DFT results

## SiH2I2 adsorbed on the Br-precovered Si-terminated C54-TiSi2(111) surface (8.8 Br/nm²), surface cell area 1.36 nm²
r²SCAN+rVV10//rev-vdW-DF2 results
remark: the same calculation in rev-vdW-DF2 missed its lab check on clean surfaces; the surface itself rearranges; the layer rearranges into a lower form than its reference; a pose with a barely broken bond is lower; an adsorbed state may be short-lived; it may split as it lands; the layer has a lower arrangement that the search missed; the search may have missed a lower arrangement of the layer; may include a further rebuilding of the surface; the layer is metastable; it binds differently on the clean surface
change in adsorbate binding energy from the clean surface (positive = weakened, negative = strengthened): 0.07 eV

## CH2OH adsorbed on Ru(10-15) precovered with 2,4-dimethylpentadienyl at 1.2 per nm², 1.69 nm² cell, dmpd: 2,4-dimethylpentadienyl
rev-vdW-DF2 results
remark: this method missed its lab check on clean surfaces; the clean surface's cell may differ in width
change in adsorbate binding energy from the clean surface (positive = weakened, negative = strengthened): 0.16 eV

## Co(EtCp)2 adsorbed on Si-terminated CoSi2(111) precovered with 2.7 N(CH3)2 per nm², 1.49 nm² cell
rev-vdW-DF2 results
remark: this method missed its lab check on clean surfaces; includes a transfer of charge that depends on the cell, and is probably overstated
change in adsorbate binding energy from the clean surface (positive = weakened, negative = strengthened): 0.46 eV

## SiHI2 adsorbed on Si-terminated IrSi(011) (axes b < a < c) precovered with 8.9 Cl per nm², 1.57 nm² cell
rev-vdW-DF2 results
remark: this method missed its lab check on clean surfaces; an adsorbed state may be short-lived
change in adsorbate binding energy from the clean surface (positive = weakened, negative = strengthened): 1.07 eV